Computed values

Within ωB97M-V/SMD//B3LYP-D4, the aqueous cleavage of the Nb-N bond of NbO(OH)2-NHNbO(OH)2 (a cluster model of the oxidised surface of a nitride of Nb) by H3PO4 (3 further explicit waters, etchant at 1 mol/L, a path on which the metal first binds the new group) (remark: this method missed its lab check; includes the metal's uptake of water; the metal may hold too few waters; forms with a further bridge, which can be much lower, were left out) is found to have a product complex (PC) electronic energy relative to infinitely separated reactants of -245.9 kJ mol⁻¹.

gaseous InCl2(hfac)⁺ (doublet, cation of: dichloro(hexafluoroacetylacetonato)indium) was studied in ωB97X-D3(BJ), where its In–Cl distance (center to ligand) equals 2.239 Å, its In–O distance (center to ligand) equals 2.274 Å, its Cl–In–Cl valence angle equals 152 degrees, its min ∠Cl-In-O equals 101 degrees, its widest Cl–In–O angle equals 102 degrees and its O–In–O valence angle equals 78 degrees.

Within TASK on r2SCAN geometries, MgZnO2, Pmc2₁ phase, with 6.25% of Mg replaced by Ce (1.3 × 10^21 cm^-3) (ordered alloy, periodic dopants in charge state q = 0, undoped lattice parameters from r2SCAN, w/o SOC) (remark: the same calculation in HSE06 missed its lab check) is found to have a BM shift (undoped host, RBA, same electron density n) of 1.032 eV, a rigid-band electron optical effective mass of the undoped host at equal carrier density of 0.515 mₑ and a bare plasma energy for the same number of electrons in the rigid bands of the undoped host of 1.88 eV.

An O atom (bonded to 1 In, 1 Ga and 2 Zn; 3.94 Å from the defect) at interstitial H (charge -1; as H on metal; nearest metals Zn at 1.7 Å, Zn at 1.7 Å, Zn at 3.1 Å, Zn at 3.1 Å and Zn at 3.3 Å) in amorphous mixed oxide of indium, gallium and zinc in the atomic proportions 1:3:6 was studied in LAK on r2SCAN geometries (remark: such values missed their lab check; a learned potential made the glass; usually not the lowest form at this charge), where its ¹⁷O C_Q equals 2.12 MHz.

Within transition-state theory on PBEsol, a single chromium adatom at the B-type step edge, with its triangular microfacet, on ruthenium (0001) (remark: the same calculation in r2SCAN+rVV10 missed its lab check on barriers; functionals disagree on its spin) is found to have a jump rate per path parallel to the step at its foot, 25 °C of 1.4e+08 s⁻¹, a jump rate per path parallel to the step at its foot, 100 °C of 8.5e+08 s⁻¹, a jump rate per path parallel to the step at its foot, 250 °C of 6.7e+09 s⁻¹ and a jump rate per path parallel to the step at its foot, 400 °C of 2.1e+10 s⁻¹.

Within HISS, a Bi substitutional on Sn (BiSn) in rutile SnO2 (space group No. 136) (M_tot = 0 μ_B at q = +1, M_tot = 1 μ_B at q = 0) (remark: from an extrapolated curve; such barriers missed their lab check, and real ones can be far lower) is found to have a classical barrier for electron capture at charge state +1 (configuration-coordinate diagram) of 0.00 eV, a Marcus barrier for conduction-band electron capture by the +1 charge state of 0.00 eV and a non-radiative hole-capture barrier by Marcus theory, starting from charge state 0 of 0.82 eV.

Within r2SCAN with half a core hole, the mean spectrum of 8 random O atoms in amorphous mixed oxide of indium, gallium and zinc in the atomic proportions 2:1:2 (non-defective cell, melt-quench realization 5, spectrum broadened by 1 eV, photon energies calibrated using the experimental ZnO peak) (remark: not checked against measurements; a learned potential made the glass) is found to have a cross-section at the top of the only O K-edge NEXAFS peak of 1.02 Mb.

V_O with added N near the a-Al2O3/a-InGaZnO4 interface (1.6 Å into the a-InGaZnO4 from interface 2) was studied in r²SCAN (remark: one site in one model; shallow levels aren't counted; includes a wider rearrangement of the stack; a more oxidized form may be more stable), where its energetically favored charge state with the Fermi level at the top of the valence band of amorphous InGaZnO4 equals 5 e.

Within HSE06, a Ca substitutional on Mo (CaMo) in molybdenite (MoS2) (space group No. 194) (remark: the carriers may be the host's own) is found to have a charge-state transition level (1-/2-) under the CBM of 0.57 eV.

Within HSE06, F on Te's site in BiSbTe3 (space group P2/m) (an ordered alloy, on the 1e site with 2 Sb + 4 Bi neighbours at a mean 3.23 Å, with the pure elements as reservoirs) (remark: an unsure finite-size correction; not checked against measurements) is found to have a defect formation enthalpy with the Fermi energy at midgap of -1.93 eV, a most stable charge state with the Fermi level at midgap of 1 e, a ΔE_f(q = +1) with the Fermi energy at the VBM of -2.24 eV and a ΔE_f(q = -1) with the Fermi energy at the VBM of -1.28 eV.

Within rev-vdW-DF2, an ordered monolayer of the silanetriol C12H12O3Si (O-H* + R-Si(OH)3 → O-Si(OH)2R* + H2O, R = biphenyl-4-yl) on 4H-SiC(0001), with one OH on each top Si atom (3.49 molecules per nm², 2 per cell) (remark: this kind of calculation missed its lab check; on the hexagonally stacked one of this polytype's two terraces; such changes were mostly too negative; the silanes aren't cross-linked; the uncoated slab has two close forms, which differ in work function) is found to have a WF shift vs. uncoated substrate (flat-band vacuum-level step) of -0.67 eV.

Within HSE06 on r2SCAN geometries, an O atom (bonded to 3 Ga; 1.70 Å from the defect) at interstitial H (charge -1; as a hydroxyl; nearest metals Zn at 2.5 Å, Zn at 2.5 Å, Ga at 2.6 Å, Ga at 2.6 Å and Ga at 2.9 Å) in amorphous mixed oxide of indium, gallium and zinc in the atomic proportions 1:2:1 (remark: such values missed their lab check; a learned potential made the glass; metals trap two of the electrons, and in HSE06 such forms are almost never as stable as charge +1; includes a lasting rearrangement of the glass) is found to have a ¹⁷O C_Q of 4.85 MHz.

The band of the O-H stretch of hydrogen-bonded OH bonded to Si (the higher in wavenumber of 2 such; one mode per cell) at the reacting site after the step Hf-O-H* + AlMe3 → Hf-O-AlMe2* + CH4 (earlier: HfCl4 binds at O-H and loses Cl as HCl, then H2O replaces the grafted group's Cl with OH, releasing HCl (three times)) on OH-terminated α-cristobalite SiO2(101) with 4.9 single Si-OH groups per nm² (cell area 1.6 nm²) was studied in GGA-PBEsol (remark: the product may have lower forms), where its average length of the stretching bonds equals 0.989 Å.

An ordered monolayer of the amine C18H39N (R-NH2 → RNH2*, R = octadecyl) on bare tetragonal SrTiO3(001), SrO-ended (1-molecule cell, 3.3 molecules/nm²) was studied in rev-vdW-DF2 (remark: this kind of calculation missed its lab check), where its SAM thickness (uncoated surface's top atom to molecules' top atom, H atoms excluded) equals 15.3 Å.

Within r2SCAN+rVV10, polar orthorhombic (Pca21) Hf0.5Zr0.5O2 with Al on 6.25% of the cation sites and F on 3.12% of the anion sites (stress-free, one quasi-random Hf15Zr15Al2O62F2 cell) (remark: not checked against measurements) is found to have a tr(ε_∞)/3 of 4.73.

Within r²SCAN, Ga diffusion by exchange with a vacancy in Ti2N (space group No. 136) (substituting for Ti, as a complex with a vacant Ti site) (remark: not checked against measurements; the host rearranges differently round the pair and the lone vacancy) is found to have a vacancy–solute binding energy, positive for attraction of 0.49 eV.

Within r2SCAN+rVV10//rev-vdW-DF2, the reaction CH3NC(CH3)O* → CH3C(O)NCH2* + H* on Cu(111) (remark: the same calculation in rev-vdW-DF2 missed its lab check) is found to have a forward barrier E_a,fwd, referenced to the adsorbed reactant of 1.34 eV.

Within transition-state theory on HSE06-D3(BJ)//r2SCAN+rVV10, the reaction O-AlMeCl* + N2O → O-AlCl(OMe)* + N2 (oxidant's insertion; following O-H* + AlMe2Cl → O-AlMeCl* + CH4; the grafted Al is bonded to one O and two OH of the surface) on hydroxylated α-Al2O3(0001), with 15.3 bridging OH per nm² (1.37 nm² supercell) (remark: not checked against measurements) is found to have a log10 of the rate constant (s⁻¹) for reaction from the adsorbed state at 300 °C of -5.6 and a log10 of the rate constant (s⁻¹) for reaction from the adsorbed state at 400 °C of -3.0.

A substitutional S atom (SC) in cubic diamond (C) (M_tot = 0 μ_B at q = 0, M_tot = 1 μ_B at q = -1) was studied in DD-r2SCAN (remark: a lower electronic state was found; from an extrapolated curve; such barriers missed their lab check, and real ones can be far lower), where its classical barrier for electron capture at charge state 0 (configuration-coordinate diagram) equals 0.01 eV.

The vacancy-Si pair (VP–SiGa) in GaP (charge -1, spin 1/2, about C1 symmetry, nucleus: P with 4 Ga at 2.35 to 2.39 Å, 2.39 Å from the atom with the most spin) was studied in HSE06 (remark: a lower, rearranged state exists; the isotropic part lacks core polarization), where its ³¹P A-tensor principal component of least magnitude equals 111 MHz, its ³¹P hyperfine parameter A_yy (principal value of intermediate magnitude) equals 115 MHz and its ³¹P HFC A_zz (principal value of largest magnitude) equals 161 MHz.

antipolar orthorhombic (Pbca) ZrO2 with Eu on 6.25% of the cation sites and compensating vacancies on 1.56% of the O sites (stress-free, one quasi-random Zr30Eu2O63 cell) was studied in HSE06 on r2SCAN+rVV10 geometries (remark: not checked against measurements; 4f levels left out), where its computed energy band gap (counting any defect levels) equals 4.92 eV.

Ni on Al's site in Ga7AlAs8 (space group F-43m) (an ordered alloy, with the pure elements as reservoirs) was studied in rev-vdW-DF2 with HSE06 band edges (remark: not checked against measurements), where its defect formation enthalpy with the Fermi energy at midgap equals 1.76 eV and its most stable charge state with the Fermi level at midgap equals -1 e.

The vacancy-Al pair (VN–AlB) in hexagonal BN (at the measured lattice, charge 0, spin 1/2, about C2 symmetry, nucleus: B with 3 N at 1.44 Å, 2.47 Å from the atom with the most spin, mean of 2 alike) was studied in PBEsol on HSE06 geometries, where its isotropic component of the boron-11 hyperfine interaction equals 12.2 MHz, its ¹¹B anisotropic hyperfine constant b (A∥ = a + 2b) equals 1.62 MHz, its ¹¹B quadrupolar coupling constant C_Q equals 3.44 MHz and its Voronoi spin population of the atom equals 0.012 electrons.

An O atom (bonded to 2 In and 1 Ga at 1.86 to 2.19 Å) in amorphous In-Ga-Zn oxide (In:Ga:Zn = 3:1:1) (defect-free, quenched sample 8) was studied in LAK on r2SCAN geometries (remark: such values missed their lab check; a learned potential made the glass), where its ¹⁷O C_Q equals 4.83 MHz.